compound  symmetry  theory  result
Cr23C6-type Ni23B6  -  r2SCAN  Ni–B nearest-neighbor distance 2.05 Å; shortest Ni–Ni distance 2.36 Å
ordered Hf0.5Zr2.5In2  P4/mmm  r2SCAN  Zr–In nearest-neighbor distance 3.14 Å; shortest Hf–Hf distance 3.15 Å; shortest Zr–Zr distance 3.15 Å